[B2GP-PLYP-D3(BJ)//ωB97X-D3(BJ)] the gas-phase dissociation BaI2 → BaI + I (remark: not checked against measurements): bond cleavage energy at 0 K = 3.65 eV
[CCSD(T)//ωB97X-D3(BJ)] gas-phase dissociation GaMeEt → GaEt + CH3 (remark: not checked against measurements): bond cleavage energy at 0 K = 1.41 eV
[B2GP-PLYP-D3(BJ)//ωB97X-D3(BJ)] gas-phase dissociation PhCF3 → C7H4F3 (SMILES FC(F)(F)c1[c]cccc1) + H, parent molecule: trifluoromethylbenzene (remark: not checked against measurements): bond cleavage energy at 0 K = 4.84 eV
[PBE0-D3(BJ)//ωB97X-D3(BJ)] removal of one chlorine atom from an isolated GaCl(NH3) molecule to leave Ga(NH3) (remark: not checked against measurements): bond cleavage energy at 0 K = 4.74 eV
[ωB97M-V//ωB97X-D3(BJ)] removal of one fluorine atom from an isolated MoOF4 molecule to leave MoOF3 (remark: not checked against measurements): bond cleavage energy at 0 K = 4.26 eV
[ωB97M-V//ωB97X-D3(BJ)] the gas-phase dissociation Se(iPr)Cl → Se(iPr) + Cl (remark: not checked against measurements): bond cleavage energy at 0 K = 2.71 eV
[PBE0-D3(BJ)//ωB97X-D3(BJ)] gas-phase dissociation SiEt(OMe)2 → Si(OMe)2 + C2H5 (remark: not checked against measurements): bond cleavage energy at 0 K = 1.61 eV
[PBE0-D3(BJ)//ωB97X-D3(BJ)] gas-phase dissociation BMe2(NH3) → BMe(NH3) + CH3 (remark: not checked against measurements): bond cleavage energy at 0 K = 3.86 eV
[B2GP-PLYP-D3(BJ)//ωB97X-D3(BJ)] the gas-phase dissociation MoO2Cl2(AsH3) → MoOCl2(AsH3) + O (remark: not checked against measurements; a ground state's spin is unsure): bond cleavage energy at 0 K = 5.90 eV
[r2SCAN-D4//ωB97X-D3(BJ)] gas-phase dissociation Co(CO)(NO)(CNMe) → Co(CO)(CNMe) + NO, CNMe: methyl isocyanide (remark: not checked against measurements; the double hybrid and the other functionals disagree): bond cleavage energy at 0 K = 2.35 eV
[ωB97M-V//ωB97X-D3(BJ)] removal of one iodine atom from an isolated RuI2 molecule to leave RuI (remark: not checked against measurements; includes a large, rough spin-orbit shift): bond cleavage energy at 0 K = 2.46 eV
[r2SCAN-D4//ωB97X-D3(BJ)] the gas-phase dissociation GeF2(NH2)2 → GeF2(NH2) + NH2 (remark: not checked against measurements): bond cleavage energy at 0 K = 3.51 eV
[ωB97M-V//ωB97X-D3(BJ)] removal of one hydrogen atom from an isolated WHCl2 molecule to leave WCl2 (remark: not checked against measurements; a ground state's spin is unsure): bond cleavage energy at 0 K = 3.00 eV
[B2GP-PLYP-D3(BJ)//ωB97X-D3(BJ)] gas-phase dissociation MoCl5(SMe2) → MoCl4(SMe2) + Cl (remark: not checked against measurements): bond cleavage energy at 0 K = 1.91 eV
[B2GP-PLYP-D3(BJ)//ωB97X-D3(BJ)] gas-phase dissociation SiH2(NMe3) → SiH2 + NMe3 (remark: not checked against measurements): bond cleavage energy at 0 K = 1.41 eV
[ωB97M-V//ωB97X-D3(BJ)] gas-phase dissociation RuMe → Ru + CH3 (remark: not checked against measurements; an atom's spin-orbit lowering may be too small): bond cleavage energy at 0 K = 2.35 eV